ZnS (space group P3m1) | N12-SX | theoretical widest gap near the Fermi level 3.493 eV | theoretical gap between filled and empty levels 3.493 eV [experimental value: ZnS (phase not stated): band gap 3.66 eV (300 K, direct)]
BeHgZn2S4 (space group R3m), copper replacing zinc (site 2 of 2), substitution level 1/8 | GGA-PBEsol (remark: doubtful: the moment doesn't fit the electron count, so bands are partly filled on this k-mesh) | theoretical widest gap near the Fermi level 0.892 eV | theoretical gap between filled and empty levels 0.000 eV
CdSnPAs (space group P1) | revPBE0 | theoretical widest gap near the Fermi level 1.452 eV | theoretical gap between filled and empty levels 1.452 eV
pyrite-type SiN2, nickel replacing silicon, substitution level 1/16 | DD-r2SCANH | theoretical widest gap near the Fermi level 3.832 eV | theoretical gap between filled and empty levels 3.576 eV